Computed values

Crystal	Space group	Case	Method	Remark	Result	experiment
CdO	Fm-3m	-	GGA-PBEsol	doubtful	bulk modulus K 147 GPa	bulk modulus 140 GPa
chalcopyrite CuGaTe2	I-42d	-1.6% biaxial strain in the (001) plane	PW91	-	E_strain 3.173 meV atom⁻¹; mean in-plane stress σ_∥ (positive = tensile) -1.183 GPa	-
CdHgSSe	Pmm2, no. 25	biaxial ε_∥ = +1.2%, (001) plane	HSE	-	calculated direct band gap 0.857 eV	-
In2BiSe4	P4/nnc, no. 126	-	LDA	-	calculated direct band gap 1.556 eV	-
Mo2S2SeTe	P3m1, no. 156	-	r²SCAN+rVV10	-	direction-averaged hole mass m_h (harmonic mean) 0.989 mₑ	-
BaSrRu2O6	Imm2, no. 44	-	LDA	-	density of states N(E) averaged over approximately E_F ± 0.2 eV 0.673 states/eV per atom; near-E_F spin polarization -4.54 %; maximum atom-resolved spin moment 0.796 Bohr magnetons	-
InGa3P3Sb	Pmm2	-	PBEsol+D3(BJ)	-	density of states N(E) averaged over approximately E_F ± 0.2 eV 0.021 states/eV per atom	-
TaNb5N6	Pmm2, no. 25	-1% [100] uniaxial strain	GGA-PBE	-	largest Ta–ligand distance in the first coordination shell 2.226 angstrom; average strain perpendicular to the loading direction 0.199 %	-
FeCoB	Ima2, no. 46	biaxial ε_∥ = -0.75%, (001) plane	LDA	-	net magnetization 0.9 μB per atom	-
Ba2Zr2N3F3	P-4m2, no. 115	-	PET-MAD-S 1.6+D3(BJ) (machine-learned potential)	-	enthalpy of formation -2.6 eV atom⁻¹	-
SnSSe	-	nanosheet	GGA-PBE	doubtful	VBM depth below vacuum 6.4 eV	-
NbCrN2	Pmm2, no. 25	-1.2% [001] uniaxial strain	GGA-PBE	-	volume 10 A^3/atom	-